Computed values

BaOsTeO6 (space group P312), Li_i^{0}, supercell size: 27 atoms / MVS / total magnetization of the cell: 5.007 μ_B / largest on-site spin moment: 1.349 μ_B
CaLaZnIn (space group F-43m), Cd_In, substitution level 1/8 / GGA-PBEsol / density of states within about 0.4 eV of the Fermi energy: 0.629 states/eV per atom
orthorhombic BaGeO3, (100) slab, t_film = 6.8 Å / r²SCAN / IP: 5.60 eV
BaAl2Te4 (space group P4/nbm), (100) slab, t_film = 16.9 Å / HSE / IP: 6.05 eV
TiNb3Ga2 (space group Cmmm) / GGA-PBEsol / softest optical mode frequency at q = 0 (negative if unstable): 126.1 cm⁻¹
MnPd12Au3 (space group P4/mmm), Co_Pd (site 5 of 5), substitution level 1/24 / r²SCAN (remark: doubtful) / total magnetization of the cell: 15.25 μ_B
BiAsSe (space group Pnma) / GGA-PBEsol / density of states within about 0.4 eV of the Fermi energy: 0.132 states/eV per atom
TaAs2, slab cut parallel to the (101) plane, roughly 10 angstroms thick / N12 / density of states within about 0.2 eV of the Fermi energy: 0.474 states/eV per atom
RhPd5 (space group Cmmm), (010) slab, t_film = 11.6 Å / GGA-PBEsol / specific surface energy: 1.89 J m⁻²
CsVI3 (space group P63/mmc), neutral V interstitial, 30-atom cell / r²SCAN (remark: not the ground state; doubtful: two programs disagree under PBEsol) / largest on-site spin moment: 2.805 μ_B
Co2PtNiAl4 (space group R-3m), Co_Ni^{0}, 32-atom supercell, referenced to the pure elements / r²SCAN+rVV10 (remark: doubtful: it includes the strain energy of another functional's geometry) / E_form: 0.28 eV
Co4Cu5 (space group I4/mmm) / r²SCAN / atomic volume: 11.2 Å³ per atom
Ir3PtAl4 (space group P4/mmm), (110) slab, t_film = 6.2 Å / HSE / density of states within about 0.2 eV of the Fermi energy: 0.448 states/eV per atom
MnAlB (space group C2/m), (010) surface, 8.7 Å film / DFT-LDA / vacuum work function: 4.71 eV
TaRu5Si4 (space group P4/mmm), (110) slab, t_film = 8.2 Å / GGA-PBEsol / specific surface energy: 2.31 J m⁻²
MgFeAlO4 (space group Imma) / r²SCAN (remark: not the ground state) / Debye temperature from elastic wave velocities: 745.1 K [experiment: MgFeAlO4 (spinel, Fd-3m): Debye temperature = 500 K]